Calculated properties

compound & space group & theory & remark & maximum zone-center phonon frequency (no LO-TO splitting) [cm-1] \\
\hline
TaFeNi$_2$ & P4/mmm & EAM (force field) & without LO-TO splitting & 286 \\